splitting of surface-bound SiHCl3 into surface-bound SiHCl2 and one chlorine adatom on the Si termination of C54-TiSi2(111) precovered with CH3CH(CH3)O at an areal density of 4.4 nm⁻², supercell area of 1.36 nm² | r²SCAN+rVV10//rev-vdW-DF2 (remark: the same calculation in rev-vdW-DF2 missed its lab check on clean surfaces' barriers; the surface itself rearranges; the layer rearranges into a lower form than its reference; the layer has a lower arrangement that the search missed; counts from the reactant's rearranged layer; the search may have missed a lower arrangement of the layer; the barrier may be too low, as DFT didn't follow the whole path; a lower path may have been missed) | activation energy from the adsorbed reactant 1.86 eV